crystal  symmetry  method  remark  result
1L-Mo$_x$W$_{1-x}$Se$_2$ (x = 0.5)/1L-MoSSe  -  r²SCAN+rVV10 with HSE06 band edges  this method failed a lab check: barrier for holes  band offset VBM(bottom layer) − VBM(top layer) -0.160 eV
1L-MoSeTe/1L-MoSi$_2$N$_4$  -  r²SCAN+rVV10 with HSE06 band edges  this method failed a lab check: barrier for holes  band offset VBM(bottom layer) − VBM(top layer) -1.03 eV
cubic ScAl$_3$(100) on top of cubic MgO(100)  -  r²SCAN+rVV10  this method failed a lab check: work of separation  W$_{sep}$ 1.05 J m⁻²
Fm-3m HfB12(110) on F-43m TiNiSn(110)  -  r²SCAN+rVV10  this method failed a lab check: work of separation  W$_{sep}$ 3.74 J m⁻²
TaW$_2$B$_6$  R-3m, rhombohedral  r²SCAN  -  atomic volume 9.1 Å³ per atom
cubic CdS(110) on top of rhombohedral RbYS$_2$(10-14)  -  r²SCAN+rVV10  -  W$_{sep}$ 0.653 J m⁻²; minimum atom–atom distance between film and substrate 2.60 Å; interfacial dipole energy 1.73 eV
tetragonal TiSb$_2$(112) on top of cubic ZnS(110)  -  r²SCAN+rVV10  -  minimum atom–atom distance between film and substrate 2.50 Å; interfacial dipole energy -0.301 eV
ZnCr$_4$AsS$_4$  P3m1, trigonal  r²SCAN  the magnetic order is undecided  net magnetization 0.00 μ_B/atom